Calculated properties

At the r2SCAN+D3(BJ) level, InBi3Se3Te3 (R3m, #160) shows a mean atomic volume of 31.1 Å^3/atom.